Q: What does r²SCAN give for TiNi4Al5 intermetallic in P4/mmm?
A: The volume is 12.6 Å³ per atom.